Simulation summary

Compound; Space group; Theory; V/N [A^3/atom]
KLiTeBr4Cl2; C2; DFT-HSE06; 33.3
ZrNiGe; Pnma, orthorhombic; DFT-PBEsol; 15.2